Calculated properties

| Compound | System | Theory | Remark | Quadrupole coupling C_Q of ¹⁷O [MHz] |
|---|---|---|---|---|
| amorphous InGaZnO4 | O atom (bonded to 2 In and 2 Zn at 2.02 to 2.27 Å), defect-free, quenched sample 5 | LAK on r2SCAN geometries | such values missed their lab check; a learned potential made the glass | 2.38 |